Computed values

| Compound | System | Functional | Remark | Result |
|---|---|---|---|---|
| Ge(111):H (1 H per top Ge) | etch step (*Ge)3Ge• + BCl3(g) → (*Ge)3GeCl + BCl2(g) (the dangling bond taking Cl from BCl3), 1.25 nm² slab model | rev-vdW-DF2//r²SCAN+rVV10 | not checked against measurements | overall reaction energy (isolated reactants to isolated products) 1.31 eV; final-state energy relative to the separated reactants (products still adsorbed) 1.03 eV; energy required to desorb the volatile reaction product 0.28 eV |
| the reaction cyclo[CH2CH2CH2CH2CH2]* → cyclo[CH2CH2CH2CH2CH]* + H* on Pt(111) | - | harmonic transition-state theory on RPBE//rev-vdW-DF2 | the reactant is unbound in this method, so this means little | log10(kf/s⁻¹) at 200 °C 4.4; log10(kf/s⁻¹) at 300 °C 5.9; log10(kf/s⁻¹) at 400 °C 7.0 |